First-principles data

* Y3Pd2Al7 [R-3m], In substituting for Pd, 1 in 8: DFT (PBEsol) mean density of states in a window of roughly ±0.4 eV centred on EF 0.463 states/eV per atom